Computed values

When a Ga atom (bonded to 4 O at 1.83 to 1.92 Å) in amorphous In-Ga mixed oxide with a molar In-to-Ga ratio of 1:5 (melt-quench model no. 6, without defects) is calculated with HSE06 on r2SCAN geometries (remark: such values missed their lab check; a learned potential made the glass), the ⁷¹Ga quadrupolar coupling constant C_Q is 20.8 MHz.